Simulation summary

Calculations on the gas-phase reaction Ir(acac)(cod) → Ir(cod) + acac (acac: acetylacetonato, cod: 1,5-cyclooctadiene) with a collision-limit estimate on r²SCAN-D4//PBE0-D3(BJ) (remark: not checked against measurements) yield a log10 of an upper bound on the high-pressure rate constant in s⁻¹ at 200 °C of -32.4, a log10 of an upper bound on the high-pressure rate constant in s⁻¹ at 300 °C of -22.9 and a log10 of an upper bound on the high-pressure rate constant in s⁻¹ at 400 °C of -16.3.
With a collision-limit estimate on ωB97M(2)//PBE0-D3(BJ), we obtain for the gas-phase reaction NiCl2(NMe3) → NiCl2 + NMe3 (remark: not checked against measurements) a log10 of an upper bound on the high-pressure rate constant in s⁻¹ at 200 °C of 1.6, a log10 of an upper bound on the high-pressure rate constant in s⁻¹ at 300 °C of 4.3 and a log10 of an upper bound on the high-pressure rate constant in s⁻¹ at 400 °C of 6.2.
With a collision-limit estimate on r²SCAN-D4//PBE0-D3(BJ), we obtain for the gas-phase reaction BF3(PMe3) → BF3 + PMe3 (remark: not checked against measurements) a log10 of an upper bound on the high-pressure rate constant in s⁻¹ at 200 °C of 9.7, a log10 of an upper bound on the high-pressure rate constant in s⁻¹ at 300 °C of 11.1 and a log10 of an upper bound on the high-pressure rate constant in s⁻¹ at 400 °C of 12.1.
Calculations on the gas-phase reaction AsMe2(SiH3) → AsMe2 + SiH3 with a collision-limit estimate on ωB97M(2)//PBE0-D3(BJ) (remark: not checked against measurements) yield a log10 of an upper bound on the high-pressure rate constant in s⁻¹ at 200 °C of -11.5, a log10 of an upper bound on the high-pressure rate constant in s⁻¹ at 300 °C of -6.4 and a log10 of an upper bound on the high-pressure rate constant in s⁻¹ at 400 °C of -2.8.